DFT results

rev-vdW-DF2 predicts that the reaction CH3N* → CH2N* + H* on Si-terminated C54-TiSi2(111) (remark: this method missed its lab check) has an activation barrier from the adsorbed reactant of 1.10 eV.